DFT results

| crystal | symmetry | case | functional | result |
|---|---|---|---|---|
| Cu$_2$S$_2$Se$_2$W | Fmm2, no. 42 | external pressure of 4 GPa | PBE+D3(BJ) | longest distance from Se to its first shell of neighbours 2.399 Å; change in volume -9.543 % |
| Zn2Hg2S3Se | Pmm2 | - | GGA-PBE | longest distance from Se to its first shell of neighbours 2.672 Å |